Computed values

1. Hf2VWMn4 (space group No. 166): PET-OMat-S (machine-learned potential) heat of formation -0.16 eV per atom
2. AlTa (space group No. 156): r2SCAN heat of formation -0.04 eV per atom [expt.: AlTa (phase not stated): formation enthalpy -19.2 kcal/mol (298 K)]
3. Ti4VCN4 (space group No. 71): rSCAN (remark: doubtful: it includes the strain energy of another functional's geometry) heat of formation -1.68 eV per atom
4. TaSbSe5 (space group No. 107): PBEsol heat of formation 0.10 eV per atom
5. Ba2ZrRuO6 (space group No. 123): r2SCAN heat of formation -2.85 eV per atom
6. Y3GeF5 (space group No. 189): PET-MAD-S 1.6 (machine-learned potential) heat of formation -3.32 eV per atom
7. NaFeH4 (space group Cmmm): rev-vdW-DF2 heat of formation 0.16 eV per atom
8. Zn4S2SeTe (space group No. 160): PET-OMAD-S (machine-learned potential) heat of formation -0.64 eV per atom
9. Sn2TiS6 (space group No. 12): PET-OMat-S (machine-learned potential) (remark: doubtful: it includes the strain energy of another functional's geometry) heat of formation -0.63 eV per atom
10. In3Ga (space group Cmmm): LDA heat of formation 0.03 eV per atom
11. Mg3CdZn2Se6 (space group No. 156): revPBE (remark: doubtful: it includes the strain energy of another functional's geometry) heat of formation -0.93 eV per atom
12. WS3 (space group No. 129): PET-OMat-S (machine-learned potential) (remark: doubtful: it includes the strain energy of another functional's geometry) heat of formation -0.07 eV per atom